## Cd3Zn2S3Se2 in Cm, No. 8
PET-OMat-S (machine-learned potential) results
average volume per atom: 25 Å^3/atom

## SnGe in P3m1, No. 156, +2% biaxial strain in the (0001) plane
DFT (r2SCAN) results
average volume per atom: 30 Å^3/atom

## CdMgC2S6 in R-3
PET-MAD-S 1.6 (machine-learned potential) results
average volume per atom: 19 Å^3/atom

## Pb3ZrTi2O9 in P4mm, No. 99, +2.25% biaxial strain in the (001) plane
DFT (PBE) results
average volume per atom: 14 Å^3/atom